near-interface hydrogen interstitial in a-Al2O3/bixbyite-In2O3(001), 2.1 Å into bixbyite In2O3 from interface 1, bonded to 1 O in charge state +1 and to 1 In in charge state -1 by HSE06 (remark: one site in one model; a metastable level; not converged with the cell's size; this method missed its lab check) => position of the 0/-1 defect level above the bixbyite In2O3 valence band maximum 2.18 eV, transition level below conduction band of bixbyite In2O3 (0/-1) 0.42 eV, (0/-1) charge transition level above the VBM of amorphous Al2O3 2.33 eV, E_CBM(a-Al2O3) − ε(0/-1) 3.10 eV